[HSE06] hexagonal La2O3 [P-3m1], Fe incorporated on the La sublattice (FeLa), charge +2, spin 7/2, about Cs symmetry, nucleus: La with 8 O at 2.35 to 2.85 Å, 4.2 Å from the atom with the most spin (remark: hardly checked against measurements for such a metal; the isotropic part lacks core polarization): isotropic ¹³⁹La hyperfine coupling a = -3.47 MHz, axial ¹³⁹La hyperfine coupling b (A∥ = a + 2b) = -0.11 MHz